compound; symmetry; system; functional; ²⁷Al nuclear quadrupole coupling constant (NQCC) [MHz]; integrated spin magnetization in the atom's Voronoi volume [electrons]
wurtzite AlN; P63mc; N on Al's site, charge +1, spin 1/2, about Cs symmetry, nucleus: Al with 4 N at 1.86 to 1.98 Å, 2.85 Å from the atom with the most spin, mean of 2 alike; PBEsol on HSE06 geometries; 7.54; 0.008
alpha-alumina; -; La dopant on an Al site, charge +1, spin 1/2, about C1 symmetry, nucleus: Al with 6 O at 1.78 to 2.22 Å, 2.22 Å from the atom with the most spin; r2SCAN on HSE06 geometries; -7.80; -0.004